First-principles data

Calculations on Ba₂Sr₃Pd (100) (Immm, no. 71) (6.6 Å film) with r²SCAN+SOC (remark: doubtful: it includes the strain energy of another functional's geometry) yield a surface formation energy of 0.47 J m-2.
With LAK, we obtain for a neutral Si antisite on the Mg site (site 2 of 2) in Mg₂YSi₂ (P4/mmm, no. 123) (30-atom cell) a density of states N(E) averaged over approximately EF ± 0.4 eV of 0.337 states/eV per atom.
Calculations on a neutral Al vacancy (site 3 of 3) in SrAl12 (I4/mmm) (52-atom cell) with r²SCAN yield a density of states N(E) averaged over approximately EF ± 0.4 eV of 0.393 states/eV per atom.
Calculations on the (101̄0) face of CsMnBr₃ (cesium manganese tribromide) (P6₃/mmc, no. 194) (13.1 Å film) with GGA-PBEsol (remark: not the ground state) yield a surface formation energy of 0.09 J m-2.